Computed values

r2SCAN+U predicts that MnRhZrO5 [P21/c] has a calculated Eg^dir of 0.50 eV.
r2SCAN gives monoclinic Tl₂O(O₂) [C2/m] a calculated Eg^dir of 0.75 eV. Experiment gives Tl2O(O2) (avicennite, Ia-3) a band gap of 1.6 eV.
r2SCAN+rVV10 gives monoclinic Ti₂Se₅ [C2/m] a calculated Eg^dir of 0.08 eV.
r2SCAN+U predicts that triclinic CuNi₂CrO₆ [P1̄] has a calculated Eg^dir of 0.40 eV.
r2SCAN gives monoclinic Al₂MoO₆ [P2₁/c] a calculated Eg^dir of 1.86 eV.
HSE06 predicts that monoclinic MnAl₂O₅ [Cc] has a calculated Eg^dir of 3.21 eV, a theoretical density of 4.39 g/cm3 and a formation energy with respect to competing phases of 22 meV atom⁻¹.
HSE06 gives monoclinic K₃Fe₂GaO₆ [P2₁] a calculated Eg^dir of 4.53 eV.
HSE06 predicts that YMn3O5 [P3m1] has a calculated Eg^dir of 1.62 eV.